{"formula": "TiO2-II", "sg": "Pbcn", "case": "+1.5% biaxial strain in the (100) plane", "experiment": "unstrained TiO2 (anatase, I41/amd): hole mass = 0.8 m_e (298 K)", "xc": "GFN1-xTB (tight binding)", "harmonic mean of the directional hole effective masses [mₑ]": 1.287, "strain energy Es [meV per atom]": 3.942, "⟨σ∥⟩ (tension positive) [GPa]": 4.477}
{"formula": "MgBeO2", "sg": "P3m1", "xc": "PBEsol", "bulk modulus [GPa]": 151}
{"formula": "3C-SiC", "sg": "F-43m", "experiment": "hole mass = 0.45 m_e (3C)", "xc": "PBEsol", "harmonic mean of the directional hole effective masses [mₑ]": 0.493}
{"formula": "orthorhombic NaCoMnO4", "sg": "#59", "xc": "PBE+U", "volume [Å^3/atom]": 11.5}
{"formula": "ordered W0.5Mo0.5S2", "case": "two-dimensional crystal, in-plane strain: +1%, biaxial", "xc": "HSE06", "E_vac − E_CBM [eV]": 4.18}
{"formula": "Cu3Au-type MnPt3", "case": "P = 6 GPa", "experiment": "MnPt3 (Cu3Au type, Pm-3m) at ambient pressure: ordered moment = 3.6 μB (for Mn, 77 K, neutron diffraction and magnetization)", "xc": "PBEsol", "density of states within about 0.2 eV of the Fermi energy [states/eV per atom]": 0.796, "mean Fermi velocity ⟨vF⟩ [10⁵ m/s]": 4.133, "spin polarization near the Fermi level [%]": 30.92, "maximum atom-resolved spin moment [Bohr magnetons]": 3.630}
{"formula": "monoclinic CoPd3GeSi3", "sg": "#6", "case": "biaxially strained by -1% in the (001) plane", "xc": "PBEsol", "maximum distance from Ge to its first-shell neighbors [angstrom]": 2.536, "relative change in the (001) interplanar spacing [%]": 1.117}
{"formula": "rhombohedral ordered Sb0.5P2.5Ga1.5Al0.5", "sg": "#160", "xc": "r²SCAN", "density of states within about 0.2 eV of the Fermi energy [states/eV per atom]": 0.343}
{"formula": "GeSi3O8", "sg": "Immm", "case": "-3% uniaxial strain along [010]", "xc": "PBEsol", "maximum distance from Si to its first-shell neighbors [angstrom]": 1.853, "mean ε_trans [%]": 0.387}
{"formula": "orthorhombic ordered Mo0.75W0.25S2", "sg": "#44", "case": "under uniaxial strain of +1.5% in the [100] direction, other dimensions fixed", "xc": "r²SCAN", "harmonic mean of the directional hole effective masses [mₑ]": 0.646}
{"formula": "tetragonal LaBiAl2O6", "sg": "#125", "xc": "PBE", "harmonic mean of the directional hole effective masses [mₑ]": 1.035, "maximum zone-centre phonon frequency ω_max of the modelled cell [1/cm]": 722.4, "energy relative to the I-42m ordering [meV per atom]": 3.720}
{"formula": "IrNiAs", "sg": "P4/nmm", "xc": "PET-OMat-S (machine-learned potential)", "ΔHf [eV/atom]": -0.07}